formula; symmetry; system; method; remark; result
SnSeTe; -; ultrathin sheet; DFT-r2SCAN; doubtful; ionization energy 5.29 eV
ordered In₀.₄Ga₀.₆As; I-4m2, #119; +1.5% uniaxial strain along [110]; MACE-MPA-0 (machine-learned potential); -; "energy relative to the unstrained cell 0.700 meV/atom; uniaxial stress, positive in tension 0.597 GPa"
BaSrTi2O6; P4/mmm; +2% uniaxial strain along [110]; DFT-PBE; -; "lattice constant a 5.682 Å; lattice constant c 3.964 Å; density 5.408 g/cm³; mean distance to the nearest neighbour 2.157 Å; shortest distance from Ti to its first shell of neighbours 1.982 Å; longest distance from Ti to its first shell of neighbours 2.035 Å"
ordered Mg₀.₂₅Cd₀.₇₅O; Cm, #8; at 5 GPa; DFT-PBEsol; -; "lattice constant a 12.71 Å; lattice constant b 3.450 Å; lattice constant c 6.040 Å; density 6.103 g/cm³; mean distance to the nearest neighbour 2.055 Å; mean distance from the Cd site to its 4 nearest neighbours 2.163 Å"
Mg₃CdS₃Te; P3m1, #156; +1% biaxial strain in the (0001) plane; DFT (LDA); -; hole mass (harmonic mean over directions) 0.430 m_e
Ba₂NCl; R-3m, #166; -; DFT (LDA); -; calculated band gap 0.94 eV
PdNi2; P-3m1; -; EAM (force field); -; lowest optical phonon at the zone centre (negative if imaginary) 83.86 cm⁻¹
ordered AuCl₀.₅I₀.₅; Amm2, #38; -; HSE06+SOC; -; calculated band gap 0.24 eV